When K₂Na₂Zn₂PbGe in Pmmn is calculated with r²SCAN+rVV10, the net magnetic moment μ is 0.00 μ_B/atom.

We ran r2SCAN meta-GGA on Cs₂Fe₂O₃Se in P6₃mc and found that its atomic volume is 23.8 Å3/atom.

We ran r²SCAN+rVV10 on NaPd₂AlO₆ in Cm and found that its shear modulus G is 36 GPa and its Young's modulus of elasticity is 92 GPa.

We ran r²SCAN+U on CoPd₂Cl₆ in C2/m and found that its ΔEf is -0.74 eV per atom.